Q: What does DD-PBE0 on HSE06 geometries give for the (H_i + Ge_Si) complex in β-Si3N4 (charge 0, spin 1/2, about Cs symmetry, nucleus: N with 2 Si at 1.72 Å and 1 Ge at 1.85 Å, 1.85 Å from the atom with the most spin) (remark: this charge is never the stable one)?
A: The isotropic ¹⁴N hfcc is 11.0 MHz, the dipolar hyperfine coupling T of ¹⁴N (A∥ = A_iso + 2T) is 7.97 MHz, the ¹⁴N quadrupole coupling constant e²qQ/h is -1.97 MHz and the spin density integrated over the atom's Voronoi cell is 0.139 electrons.